Calculated properties

## Ir2Ag5 in C2/m, no. 12
PET-OMAD-S (machine-learned potential) results
formation energy: 0.36 eV per atom

## GaAl3As2BiSb in Cm, no. 8
PET-OMAD-S (machine-learned potential) results
formation energy: -0.17 eV per atom